Simulation summary

compound; symmetry; system; theory; remark; result
substitutional F at the O site in low-density amorphous InGaZnO4 (ρ = 4.75 g/cm³); -; threefold O site in the pristine host with Ga at 1.80 Å and Zn at 1.91 and 2.10 Å, E_F = E_C, ½F2 and ½O2 as references; HSE06 hybrid DFT; "a learned potential made the glass; not checked against measurements; one site in one model"; "charged-state formation energy (q = +1) -0.61 eV; charged-state formation energy (q = -1) 0.28 eV"
AlN(0001) with 3/4 ML NH2 and 1/4 ML NH3 on the top-layer Al atoms; -; reaction NH2* + BuSH → SBu* + NH3 (BuSH = butanethiol), supercell area 1.00 nm², p_gas = 10 Pa; transition-state theory on r2SCAN+rVV10; "this method missed its lab check on sticking probabilities; the polar slab has an unscreened field; the saddle may be that of another motion"; "log10(net TOF / s⁻¹) at 150 °C, without competing reactions -18.6; log10(net TOF / s⁻¹) at 250 °C, without competing reactions -15.1; log10(net TOF / s⁻¹) at 350 °C, without competing reactions -12.6; log10(net TOF / s⁻¹) at 450 °C, without competing reactions -10.8"
a-SiO2 slab with 4.1 surface OH per nm²; -; "reaction [C2H2N3]* + Ru(tmm)(CO)3 → [C2H2N3]Ru(tmm)(CO)2* + CO (Ru(tmm)(CO)3 = tricarbonyl(trimethylenemethane)ruthenium) at a full inhibitor layer of 1,2,4-triazole (bound by triazole + OH* → C2H2N3* + H2O; 3.4 per nm²), less one molecule per cell,, supercell area 1.45 nm², p_gas = 10 Pa"; transition-state theory on ωB97M-V//r2SCAN+rVV10; "not checked against measurements; from a constrained structure, not a true saddle; one patch of a glass that a learned potential made; the slab has a lower form; with estimated vibrations"; "log10(net TOF / s⁻¹) at 150 °C, without competing reactions -17.6; log10(net TOF / s⁻¹) at 250 °C, without competing reactions -14.4; log10(net TOF / s⁻¹) at 350 °C, without competing reactions -12.2"
β-Si3N4; P63/m; interstitial Ta, charge -2, spin 1/2, about C1 symmetry, nucleus: Si with 4 N at 1.78 to 1.83 Å, 2.58 Å from the atom with the most spin; PBEsol on HSE06 geometries; a lower, rearranged state exists; ∫(ρ↑ − ρ↓) dV over the atom's Voronoi cell 0.007 electrons
atomic boron on Ru(0001); -; 1.7 B atoms per nm², energetically preferred site; rev-vdW-DF2; -; "lowest of the three vibrational frequencies of B (host atoms fixed) 430 cm^-1; ν_mid(B) (middle of 3 modes, fixed host) 432 cm^-1; highest of three vibrational eigenfrequencies with only the B atom free to move 571 cm^-1"
gas-phase ion-pair formation e⁻ + Mo(PhEt)(CO) → Mo(PhEt)⁻ + CO⁺ + e⁻; -; PhEt: ethylbenzene; PBE0-D3(BJ)//ωB97X-D3(BJ); not checked against measurements; thermochemical threshold at 0 K 15.65 eV
single gas-phase pair of neutral Na and Ge atoms; -; lowest state found, E(AB) − E(A) − E(B); scalar-relativistic ωB97M-V; not checked against measurements; "E_int at R = 1 Å 56.75 eV; E_int at R = 1.1 Å 36.61 eV; E_int at R = 1.2 Å 24.48 eV; E_int at R = 1.3 Å 16.87 eV; E_int at R = 1.4 Å 11.89 eV; E_int at R = 1.5 Å 8.472 eV"
reaction Ru(dmbd)(CO)* → Ru(CO)* + dmbd* on Al-terminated RuAl(100); -; dmbd: 2,3-dimethylbutadiene; rev-vdW-DF2; "this method missed its lab check; a much lower path may exist; only an estimate, as no saddle converged"; reaction barrier measured from the adsorbed reactant 1.59 eV
monoclinic HfO2; -; chromium-for-hafnium substitution (CrHf), charge 0, spin 1, about C1 symmetry, nucleus: O with 1 Cr at 1.80 Å and 2 Hf at 2.14 to 2.18 Å, 1.8 Å from the atom with the most spin; HSE06 hybrid DFT; -; "¹⁷O HFC principal value A_ii (lowest in magnitude) -6.56 MHz; ¹⁷O HFC principal value A_ii (second largest in magnitude) 8.27 MHz; principal component of A(¹⁷O) with the largest absolute value 16.3 MHz; core-polarization contribution to the ¹⁷O isotropic hyperfine coupling constant -3.28 MHz"
an O vacancy in a stack of amorphous Al2O3 between W(110) electrodes; -; 3.7 Å from the electrode's outer plane at interface 1, in the amorphous Al2O3, at a site bonded to 3 Al, 8.8×10¹³ per cm²; LAK; "one site in one model; unstable Bader basins"; electron transfer to the electrode from the defect (QTAIM/Bader), number of electrons 0.09
single gas-phase pair of neutral Cd and Pt atoms; -; for the lowest-energy unrestricted determinant found; scalar-relativistic r2SCAN; -; "S² expectation value at an internuclear distance of 0.9 Å 0.00; S² expectation value at an internuclear distance of 1 Å 0.14; S² expectation value at an internuclear distance of 1.1 Å 0.96; S² expectation value at an internuclear distance of 1.2 Å 0.00; S² expectation value at an internuclear distance of 1.3 Å 0.00; S² expectation value at an internuclear distance of 1.4 Å 0.00"
surface reaction CH3NH2(ads) → CH3(ads) + NH2(ads) on CoAl(110); -; -; non-spin-polarized r2SCAN+rVV10//rev-vdW-DF2; "the same calculation in rev-vdW-DF2 missed its lab check; these minima needn't be the lowest"; "forward reaction barrier relative to the local minimum directly before the TS 2.182 eV; E_TS − E(local minimum just after the TS) 2.236 eV"
vacancy-compensated N-doped Hf0.5Zr0.5O2 in the antipolar Pbca phase (anion sites 3.12% N, O sites 1.56% vacant); -; fully relaxed, single Hf16Zr16O61N2 SQS; r2SCAN+rVV10; -; "average Bader charge of Hf 2.71 e; average Bader charge of Zr 2.68 e; average Bader charge of O -1.36 e; average Bader charge of N -1.71 e"
C; Fd-3m; interstitial palladium atom (Pd(i)); HSE06 hybrid DFT; "a lower state may be missing; not converged with the cell's size; less sure for a partly filled d or f shell; the host's gap may be too narrow; this method missed its lab check"; "ε(2+/+) − E_v 0.41 eV; E_c − ε(2+/+) 4.88 eV; ε(+/0) − E_v 1.18 eV; E_c − ε(+/0) 4.12 eV; ε(0/-) − E_v 3.20 eV; E_c − ε(0/-) 2.10 eV"
SnO2 (P42/mnm) with P on 4.17% of the Sn sites (1.1×10²¹ cm⁻³); -; periodic array of neutral dopants, at the undoped r2SCAN lattice, no spin-orbit coupling; LAK on r2SCAN geometries; not checked against measurements; number of conduction electrons per impurity atom 1
Cl-covered Si(001)-2×1; -; "reaction H2(g) + Cl* → H* + HCl(g) (exchange with a surface group; the two bonds swap partners) at a surface Si atom, 2.36 nm² cell"; rev-vdW-DF2//r2SCAN+rVV10; not checked against measurements; "forward reaction barrier from the adsorbed state 1.94 eV; TS energy vs. separated reactants 1.90 eV; reverse activation barrier measured from the adsorbed final state 1.26 eV"
GaP; -; vacancy on the gallium sublattice (VGa), charge -2, spin 1/2, about C3v symmetry, nucleus: Ga with 4 P at 2.36 to 2.37 Å, 5.93 Å from the atom with the most spin, mean of 3 alike; HSE06 hybrid DFT; -; "∫(ρ↑ − ρ↓) dV over the atom's Voronoi cell 0.007 electrons; PAW-sphere s spin population of the atom 0.001 electrons; PAW-sphere p spin population of the atom 0.005 electrons; N_d↑ − N_d↓ in the atom's PAW sphere 0.001 electrons"
SiF(ads) + H(ads) → HF(ads) + Si(ads) on Si-terminated Mo3Si(110); -; -; rev-vdW-DF2; this method missed its lab check; ΔE‡ from the separately adsorbed reactants 1.73 eV
Si2N2O; Cmc21; vacancy of Si, net spin 1 μB at charge -3 and 0 μB at charge -4; DD-r2SCAN; "an unsure charge correction; such barriers missed their lab check, and real ones can be far lower"; "electron capture barrier E_b (classical, CCD, initial charge state q = -3) 0.50 eV; electron capture barrier from Marcus theory (initial charge state -3) 0.56 eV"
polar o-Hf0.5Zr0.5O2 with 3.12% of the cations replaced by Be and 1.56% of the O sites left vacant as compensation; -; (001)-oriented film, ε = -2% (biaxial), one Zr16Hf15BeO63 special quasirandom structure, monodomain, x1 along the long cell axis, x3 along P referenced to fluorite; r2SCAN meta-GGA; not checked against measurements; "31 component of the piezoelectric stress tensor e -0.84 C/m²; 32 component of the piezoelectric stress tensor e -1.64 C/m²; 15 component of the piezoelectric stress tensor e -0.05 C/m²; 24 component of the piezoelectric stress tensor e 0.81 C/m²"
elementary step AlClI3* → AlClI2* + I* at the Al/Rh-terminated (110) surface of RhAl; -; -; harmonic transition-state theory on RPBE//rev-vdW-DF2; "the saddle is mainly another motion than the bond's breaking; further bonds break past the saddle"; "log10 of the forward rate constant in s⁻¹ at 200 °C 11.1; log10 of the forward rate constant in s⁻¹ at 300 °C 11.3; log10 of the forward rate constant in s⁻¹ at 400 °C 11.5"
bare TiSi2(001) in the C54 phase; -; "reaction Hf(NMe2)4 → C8H23HfN4* + H* (by C-H scission; Hf(NMe2)4 = tetrakis(dimethylamido)hafnium), 1.57 nm² periodic slab model"; RPBE//r2SCAN+rVV10; "r2SCAN+rVV10 missed its lab check on barriers; the slab has a lower form"; "transition-state energy relative to the adsorbed state 1.12 eV; apparent activation energy relative to the separated reactants 0.68 eV"
single Fe atom on freestanding monolayer 1H-WS2 with a V_W defect; -; -; RPBE on r2SCAN+rVV10 geometries; the same calculation in r2SCAN+rVV10 missed its lab check; "binding energy at the most stable site, relative to the free atom (positive = bound) 7.44 eV; ΔE at the most stable site, relative to an adatom on the defect-free sheet -6.23 eV"
fcc Ir Σ11 (113)[1-10] symmetric tilt grain boundary containing Mo solute; -; substitutional at the most open Ir site, one solute per 0.86 nm²; r2SCAN meta-GGA; this method missed its lab check; segregation energy ΔE_seg from a bulk Ir substitutional site (negative if bound) 0.06 eV
monoclinic Ga2O3; -; arsenic-for-oxygen substitution (AsO), O site with Ga coordination number 3 and average bond distance 1.91 Å, supercell moment 0 μB for charge +1, 1 μB for charge 0, metastable atomic arrangement for charge +1; DD-r2SCAN; "a lower electronic state was found; one charge is never the lowest (negative U); one vibration describes it poorly; such values missed their lab check"; "Huang-Rhys parameter for charge state +1, from the relaxed geometry of charge state 0 36; effective vibrational energy ħΩ of the charge +1 state along the +1/0 configuration coordinate 47 meV; effective vibrational energy ħΩ of the charge 0 state along the +1/0 configuration coordinate 40 meV"
Si0.5Ge0.5(100)-(2×1), with one H on each dimer atom versus amorphous SiO2 with 4.1 OH per nm²; -; initial uptake of PCl3 with no inhibitor, precursor supplied at 10 Pa; transition-state theory on rev-vdW-DF2//r2SCAN+rVV10 (no better than guessing on published processes); "this method missed its lab check on sticking probabilities; first steps on ideal surfaces, not a film's selectivity; one patch of a glass that a learned potential made; the limits are for a further step that takes 1 s or no time; the slab has a lower form; this approach missed its lab check on selectivity; uptake on H-terminated SiGe may be too low"; "lower bound on log10 of the ratio of the uptake rate on H-terminated SiGe to that on SiO2 at 400 °C -2.3; lower bound on log10 of the ratio of the uptake rate on H-terminated SiGe to that on SiO2 at 500 °C -2.9; lower bound on log10 of the ratio of the uptake rate on H-terminated SiGe to that on SiO2 at 600 °C -4.1; upper bound on log₁₀[r_uptake(H-terminated SiGe)/r_uptake(SiO2)] at T = 400 °C -0.3; upper bound on log₁₀[r_uptake(H-terminated SiGe)/r_uptake(SiO2)] at T = 500 °C -0.3; upper bound on log₁₀[r_uptake(H-terminated SiGe)/r_uptake(SiO2)] at T = 600 °C -0.3"
bare (110)-oriented molybdenum surface; -; ordered monolayer of the carboxylic acid C13H10O2 (R-COOH → RCOO* + ½ H2, R = biphenyl-4-yl), molecules packed at 3.58 per nm², 1 to a cell; optB88-vdW on rev-vdW-DF2 geometries; "this kind of calculation missed its lab check; such changes were mostly too negative; noisy by about 0.05 eV; a carboxylate has bent over, and binds through its carbon too"; work function shift ΔΦ on coating -0.75 eV
fluorinated bixbyite In2O3(111) with 3.4 F/nm²; -; reaction In* + 3 F* + TMEDA(g) → In vacancy + InF3(TMEDA)(g) (TMEDA = tetramethylethylenediamine) at a top In atom (originally bonded to 3 O and 3 F), in-plane supercell area: 1.78 nm2; ωB97M-V//r2SCAN+rVV10; not checked against measurements; ΔE_overall per atom removed 4.20 eV
NiSi; Pnma; MnP-type structure, axes b < a < c, in shear on (010) along [001], other stresses relaxed; r2SCAN meta-GGA; -; "stored elastic energy under 12.2% shear deformation 56.2 meV atom⁻¹; stored elastic energy under 14% shear deformation 67.3 meV atom⁻¹"
the aqueous cleavage of the Si-Ge bond of Si(GeH3)(OH)2-GeH3 (a cluster model of SiGe) by OH⁻; -; 3 further explicit waters, etchant at 1 mol/L, associative path; ωB97M-V/SMD//B3LYP-D4; this method missed its lab check; "G_rel of the reactant complex (RC) at 25 °C, with the infinitely separated reactants set to zero -11.5 kJ/mol; G(TS1) − G(separated reactants) for Si–O formation at 25 °C 37.7 kJ/mol; Gibbs free energy of the first intermediate (adduct) relative to the separated reactants at 25 °C -0.2 kJ/mol; Gibbs energy of the 2nd intermediate with respect to the infinitely separated reactants at 25 °C (bond ruptured, new group attached to the centre) -46.6 kJ/mol; TS3 free energy referenced to the free reactants (H transfer, 25 °C) -27.0 kJ/mol; free energy of the product complex with respect to the isolated reactants at 25 °C -110.6 kJ/mol"
amorphous mixed oxide of indium, gallium and zinc in the atomic proportions 10:1:1; -; "O atom (neighbours In at 2.15 Å (which has 3 O), In at 2.17 Å (5 O), In at 2.19 Å (5 O), In at 2.37 Å (6 O); 2.45 Å from the defect) at an O vacancy (charge 0; the missing O was bonded to 3 In; nearest metals In at 1.5 Å, In at 1.9 Å, In at 2.6 Å, In at 3.0 Å and In at 3.5 Å)"; r2SCAN meta-GGA; "such values missed their lab check; a learned potential made the glass"; "¹⁷O quadrupole coupling constant (C_Q) 1.69 MHz; electric-field-gradient (EFG) asymmetry η 0.38"
(-111)-oriented monoclinic ZrO2 after surface hydroxylation (4.5 × 10¹⁴ OH/cm² in bridging sites); -; "C atom (in C4H13N2OZr; bonded to 3 H and N; one of 4 alike) of the adsorbed product of the step O-Zr(NMe2)3* + H2O → O-Zr(NMe2)2(OH)* + HNMe2 (earlier: Zr(NMe2)4 binds at O-H and loses NMe2 as HNMe2), adsorbed at an areal density of 0.75/nm²"; r2SCAN on r2SCAN+rVV10 geometries; the product may have lower forms; "Bader charge on C in the ground state 0.33 e; atoms-in-molecules (AIM) charge on C with the core vacancy present and its charge counted -0.78 e; adsorbate's uptake of Bader electrons in response to core ionisation (overstates the charge transfer) 0.15; peak-to-peak variation of the initial-state carbon 1s shift among like atoms 0.13 eV"